Simulation summary

An In atom (bonded to 5 O; 4.00 Å from the defect) at interstitial H (charge +1; as a hydroxyl; nearest metals In at 2.4 Å, Zn at 2.6 Å, In at 2.6 Å, In at 2.9 Å and Ga at 3.0 Å) in amorphous InGaZnO_x (In/Ga/Zn molar ratio 3/1/1) was studied in LAK on r2SCAN geometries (remark: such values missed their lab check, which had only other elements; a learned potential made the glass), where its indium-115 quadrupolar coupling C_Q equals 114 MHz.

Within r2SCAN+rVV10//rev-vdW-DF2, Cl/NbSi2(10-12) (adatom, Si-terminated surface, preadsorbed N at 3.9 nm⁻²) (simulation cell of 1.53 nm² in the surface plane) (remark: the same calculation in rev-vdW-DF2 missed its lab check on clean surfaces; the surface itself rearranges; the layer rearranges into a lower form than its reference; the search may have missed a lower arrangement of the layer) is found to have an adsorption energy E_ads (negative = bound) of -3.84 eV and an E_ads − E_ads(clean surface), positive if weaker of -0.03 eV.